Calculated properties

compound & space group & case & theory & change of the net moment by a vacancy [μB] \\
\hline
SbAsSe3 & #14 & neutral Se-site vacancy & r²SCAN & 0.00 \\